- a-InGaZnO4 (low density, 5.53 g/cc), O atom (bonded to 2 In and 3 Zn at 1.98 to 2.32 Å), sample 4, generated by quenching, no defect introduced: r²SCAN (remark: such values missed their lab check; a learned potential made the glass) electric quadrupole coupling constant C_Q of the O-17 nucleus -1.54 MHz, η_Q 0.46